r2SCAN+rVV10 gives Tl₅YTe₄ (C2/m, no. 12) a mean Bader basin volume (Tl) of 31.7 Å³, a mean Bader basin volume (Y) of 16.9 Å³ and a mean Bader basin volume (Te) of 42.2 Å³.
r2SCAN+U gives Ni₂Fe₃Cr(PO₄)₆ (R3, no. 146) a mean Bader basin volume (Ni) of 10.1 Å³, a mean Bader basin volume (Fe) of 7.4 Å³, a mean Bader basin volume (Cr) of 6.6 Å³, a mean Bader basin volume (P) of 2.8 Å³ and a mean Bader basin volume (O) of 14.8 Å³.
r2SCAN meta-GGA predicts that Zr5Co4Pt (P4/mmm) has a mean Bader basin volume (Zr) of 14.3 Å³, a mean Bader basin volume (Co) of 18.7 Å³ and a mean Bader basin volume (Pt) of 23.7 Å³.
r2SCAN meta-GGA gives Ca₂Pt₄Zn₃Ge (P-4m2, no. 115) a mean Bader basin volume (Ca) of 13.7 Å³, a mean Bader basin volume (Pt) of 25.1 Å³, a mean Bader basin volume (Zn) of 13.6 Å³ and a mean Bader basin volume (Ge) of 16.5 Å³.